First-principles data

compound & symmetry & case & method & remark & result \\
\hline
diamond cubic Si & Fd-3m & S on Si's site next to interstitial F, in its lowest form at each charge & DFT-r2SCAN & - & relaxation volume in charge state +1 with the Fermi level at the valence band maximum 11.6 Å^3; charge-state +1 relaxation volume, Fermi level pinned to the conduction band edge 8.8 Å^3; gradient of formation energy against tensile biaxial strain, (001) plane, charge +1, p-type limit (E_F at VBM) -89 meV/%; dE_f/dε for uniaxial stress ∥ [110] (ε > 0 in tension, q = +1, E_F = E_VBM, min. over orientations) -113 meV/%; upper limit over orientations of the formation energy vs. tensile strain slope, uniaxial stress along [110], charge +1, Fermi energy at the valence band edge 30 meV/% \\
Al₃Cu₂ & P3̄m1, no. 164 & Al-site vacancy (V_{Al}), site of multiplicity 1 and symmetry -3m. & DFT-r2SCAN & - & relaxation volume in a 135-site supercell -6.3 Å^3 \\
Al₃Zr₄ & P6/mmm, no. 191 & Zr-on-Al antisite defect (Zr_{Al}) & DFT-r2SCAN & - & relaxation volume in a 112-site supercell 10.1 Å^3 \\
wurtzite aluminum nitride & P6₃mc, no. 186 & Ge–N defect pair (Ge_{Al}–Nᵢ), in its lowest form at each charge & DD-r²SCAN & not checked against measurements & relaxation volume in charge state +1 with the Fermi level at the valence band maximum 11.6 Å^3; charge-state +1 relaxation volume, Fermi level pinned to the conduction band edge 18.6 Å^3; gradient of formation energy against tensile biaxial strain, (001) plane, charge +1, p-type limit (E_F at VBM) -223 meV/%; dE_f/dε for uniaxial stress ∥ [100] (ε > 0 in tension, q = +1, E_F = E_VBM, min. over orientations) -113 meV/%; upper limit over orientations of the formation energy vs. tensile strain slope, uniaxial stress along [100], charge +1, Fermi energy at the valence band edge -12 meV/% \\